r²SCAN+rVV10 gives C$_{15}$H$_8$Cl$_2$Fe$_2$O$_7$ (P-1) a calculated bandgap energy of 2.6 eV.
HSE06 gives CaCu$_3$Sn$_4$O$_{12}$ (Im-3) a calculated bandgap energy of 3.2 eV.
HSE06 predicts that Sc$_6$Bi$_5$Sb (C2/m) has a calculated bandgap energy of 0.0 eV.
r²SCAN gives AgZnAl$_2$ (P4mm) a calculated bandgap energy of 0.0 eV.
HSE06 predicts that Sr$_2$Pd$_2$Sn (Fdd2) has a calculated bandgap energy of 0.0 eV.
HSE06 gives Cs$_3$InO$_3$ (C2/m) a calculated bandgap energy of 3.7 eV.
HSE06 predicts that RbTiBr$_5$ (Imm2) has a calculated bandgap energy of 2.9 eV.
HSE06 predicts that Ca2LaCu2GaO7 (Ima2) has a calculated bandgap energy of 2.7 eV.